AM05 run on hcp Fe [P63/mmc], +3.6% shear strain between [11-20] and [1-100] finished: density of states N(E) averaged over approximately EF ± 0.2 eV = 1.188 states/eV per atom, average Fermi velocity = 3.648 10⁵ m/s